First-principles data

| Crystal | System | Method | Remark | Result |
|---|---|---|---|---|
| bond scission of adsorbed C2H5 that gives C2H4* and H* on molybdenum (321) | - | rev-vdW-DF2 | not checked against measurements | ΔE_rxn (species adsorbed separately) -0.42 eV |
| CHC(O)NC* fragmentation step giving CNCO* + CH* on an Ru(10-15) slab | - | RPBE//rev-vdW-DF2 | not checked against measurements | ΔE_rxn (species adsorbed separately) -0.73 eV |
| amorphous SiO2 with 4.1 OH per nm² | reaction O-H* + Hf(MeCp)2Me(OMe) → O-Hf(MeCp)2Me* + MeOH (Hf(MeCp)2Me(OMe) = methoxo(methyl)bis(methylcyclopentadienyl)hafnium) at a full inhibitor layer of (dimethylamino)trimethylsilane (bound by SiMe3(NMe2) + H* → SiC3H9* + C2H7N; 2.8 per nm²), 1.45 nm² cell | optB88-vdW//r²SCAN+rVV10 | not checked against measurements; a spectator ligand has slipped on or left its metal; one patch of a glass that a learned potential made; the slab has a lower form | reaction energy from the separated reactants to the adsorbed products 2.07 eV |
| reaction cyclo[C(CF3)CHC(CF3)OSiO]* → SiOC(CF3)(CHC(CF3)(O))* on Ir(211) | - | optB88-vdW//rev-vdW-DF2 | not checked against measurements | ΔE_rxn (species adsorbed separately) 0.05 eV |